| compound | case | method | remark | result |
|---|---|---|---|---|
| N2 as a molecular interstitial in an amorphous oxide with cation composition Ga:Zn = 1:1 | mean over sites next to voids | HSE06 | a learned potential made the glass; not checked against measurements; a lower hop is often missed; one hop doesn't show how mobile it is | lowest single-jump migration energy E_m of N2 (charge 0) 1.54 eV |
| one F atom replacing one O atom in amorphous In-Ga oxide (In:Ga atomic ratio 3:1) | mean over 4 sites with 3 In around the defect's anion | HSE06 | a learned potential made the glass; not checked against measurements; a lower hop is often missed; one hop doesn't show how mobile it is | minimum hopping barrier E_b of F in charge state +1 2.13 eV |
| hydrogen-occupied oxygen vacancy (one H) in a-Al-Sn-Zn-O, metal atomic ratio Al:Sn:Zn = 1:2:4 | avg. over sites | HSE06 | a learned potential made the glass; not checked against measurements | lowest E_b, metal-bound H → OH, single hop, charge +1 1.27 eV; E_a,min of a single metal-to-metal H hop, q = +1 1.61 eV |
| interstitial O in a non-crystalline In-Ga-Zn mixed oxide (In:Ga:Zn = 4:1:1 by moles of metal) | avg. over sites | DD-PBE0 | a learned potential made the glass; not checked against measurements; it may sooner change its charge at most sites; a lower hop is often missed | lowest single-hop barrier (charge -2, the spare oxide ion moves on) 0.98 eV; lowest single-hop barrier (charge 0, the O-O bond passes to another pair of O) 1.43 eV |
| one F atom replacing one O atom in amorphous Ga-Zn oxide (Ga:Zn atomic ratio 1:5) | avg. over sites | HSE06 (relaxed in HSE06) | a learned potential made the glass; not checked against measurements; a lower hop is often missed; one hop doesn't show how mobile it is | minimum hopping barrier E_b of F in charge state +1 1.37 eV |
| interstitial H in amorphous In-Hf oxide (In:Hf = 5:1) | mean over sites | HSE06 (relaxed in HSE06) | a learned potential made the glass; not checked against measurements; only 7 of 18 sites gave a value; in r2SCAN it would probably ionise first at some sites; a larger cell would probably lower r2SCAN's barrier at some sites | lowest E_b, metal-bound H → OH, single hop, charge -1 0.86 eV |
| interstitial H in amorphous In-Mg oxide (In:Mg = 5:1) | mean over sites | HSE06 | a learned potential made the glass; not checked against measurements; in r2SCAN it would probably ionise first at some sites | E_a,min of a single metal-to-metal H hop, q = -1 0.69 eV |
| F interstitial in amorphous In-Zn-O (In:Zn = 5:1) | avg. over sites | HISS | a learned potential made the glass; not checked against measurements; a lower hop is often missed; one hop doesn't show how mobile it is | minimum hopping barrier E_b of F in charge state -1 1.04 eV |
| O interstitial in amorphous In-Ga-O (In:Ga = 1:5) | avg. over sites | HSE06 | a learned potential made the glass; not checked against measurements; a lower hop is often missed | lowest single-hop barrier (charge -2, the spare oxide ion moves on) 0.89 eV |